Formula	Space group	Theory	Result
Sr2AgZn	Amm2	r2SCAN	shear modulus 11.5 GPa; Young's modulus 30.4 GPa; Poisson ratio 0.32; density 4.58 g/cm³; hydrostatic bulk modulus 27.4 GPa; universal anisotropy index 0.48
NHS2O4Cl2	P21/c	r²SCAN+rVV10	calculated least direct gap 4.84 eV
triclinic C14H14N4O2	#2	r²SCAN+rVV10	mean Bader charge (C) 0.40 e; mean Bader charge (H) 0.08 e; mean Bader charge (O) -1.23 e; mean Bader charge (N) -1.04 e
orthorhombic IrRuLa2Ge4	#38	r2SCAN	mean Bader charge (La) 1.58 e; mean Bader charge (Ru) -0.81 e; mean Bader charge (Ir) -1.26 e; mean Bader charge (Ge) -0.27 e